SrCuIn2Ge [No. 107]
functional: r2SCAN
resistivity ρ at 300 K: 14 uOhm cm